DFT-PBEsol run on RuCo2Si6 in I4/mmm finished: V/N = 13.3 Å3/atom